Calculated properties

Task: estimate the r²SCAN result for orthorhombic MnCoAl2 (space group No. 74).
Answer: calculated band gap 0.00 eV

Task: estimate the HSE06 result for Y3ThSbO5 (space group Imm2) (remark: without spin-orbit coupling).
Answer: calculated band gap 0.21 eV

Task: estimate the HSE06 result for tetragonal BaMgTe2 (space group No. 140).
Answer: calculated band gap 1.97 eV

Q: What does r2SCAN+rVV10 give for Ti5Te6 (space group C2/c)?
A: The calculated band gap is 0.00 eV.